LaSb (P4/mmm) by PBEsol => bulk modulus 63 GPa [observed: LaSb (Fm-3m): bulk modulus 71.5 GPa]
CdGeO3 (R-3c), pressurized to 20 GPa by PBEsol+D3 => electron band mass 0.22 m_e
Ti2ZrMoS8 (P2/m) by LDA (remark: doubtful: it includes the strain energy of another functional's geometry) => ΔHf -1.39 eV/atom
AlAuCu2 (P4/mmm) by AM05 => density of states within about 0.2 eV of the Fermi energy 0.319 states/eV per atom, average electron speed at the Fermi level 9.267 10⁵ m/s
LiCdSeH (R-3m) by PBEsol => ΔHf -0.45 eV/atom
Cs2PdCdBr6 (I4/mmm) by PBEsol => threshold energy for strong absorption (10 per micrometer) 0.821 eV, optical constant n at 589 nm 2.078, k (589 nm) 1.047, optical constant n at 193 nm 2.175, k (193 nm) 0.720
Gd2BaSe3 (P-3m1), lattice fixed to that of BaLa2Se3 by HSE06 => net magnetization 2.46 μB/atom
HfTa2VC3 (R3m) by SevenNet-l3i5 (machine-learned potential) => ΔHf -0.62 eV/atom
Ni4Rh3 (C2/m) by r²SCAN => calculated Eg 0.00 eV
TiW2S5Te (Cm) by Hartree-Fock => calculated Eg 5.78 eV
InRuNbSc (P4mm), uniaxially strained by +1.6% along [100] by r²SCAN => lattice parameter c 7.804 Å, calculated density 7.802 g/cm^3, nearest-neighbor distance averaged over all atoms 2.809 Å, minimum distance from Nb to its nearest neighbors 2.690 Å, longest Nb–neighbour distance in the first coordination sphere 2.690 Å, average lateral strain -0.463 %
PdTiSi2 (P4/mmm) by r2SCAN+rVV10 => density of states within about 0.2 eV of the Fermi energy 0.447 states/eV per atom, average electron speed at the Fermi level 4.616 10⁵ m/s
C7H4Br2S (P21/m) by r2SCAN+rVV10 => calculated Eg 1.41 eV
KRbC2 (Cc) by PET-OMAD-S (machine-learned potential) => isotropic shear modulus μ (Hill approximation) 4.89 GPa, VRH Young's modulus 13.24 GPa, highest Gamma-point phonon wavenumber of the calculated cell 1837 1/cm, configurational energy (Pmmn ordering taken as zero) 21.09 meV atom⁻¹, Hill-averaged Poisson ratio 0.353, polycrystalline longitudinal elastic wave velocity vl 3.068 km s⁻¹
C2H12Ga2N2 (P21/c), at 2 GPa by HSE12s => calculated lowest direct bandgap 5.994 eV
Pd8Fe (I4/mmm), FM by r²SCAN => calculated Eg 0.00 eV
O (R-3m), pressurized to 1.5 GPa by rev-vdW-DF2 => maximum site-projected spin moment 0.813 μ_B, median energy of optical transitions 13.67 eV
Ni2Pd (C2/m), lattice fixed to that of CoNi2 by PBEsol => nearest-neighbor distance averaged over all atoms 2.356 Å, average Pd-site bond length (12 nearest neighbors) 2.471 Å
HgBaKSb (P4/nmm) by PBEsol => median energy of optical transitions 1.747 eV, configurational energy (F-43m ordering taken as zero) 16.02 meV atom⁻¹
As2S5 (C2/m) by TM => orientationally averaged effective hole mass (harmonic average) 0.800 m_e
K5AuP2 (R-3m) by MACE-MPA-0 (machine-learned potential) => frequency of the lowest Γ-point optical mode (negative values denote imaginary frequencies) 48.80 1/cm
In2Pb5 (R-3m) by PET-OMAD-S (machine-learned potential) => frequency of the lowest Γ-point optical mode (negative values denote imaginary frequencies) 18.21 1/cm
GaYIn (P-62m) by PET-MAD-S 1.6 (machine-learned potential) => ΔHf -0.63 eV/atom
NbMo2Si3C6 (P3m1) by HSE06 => calculated Eg 0.00 eV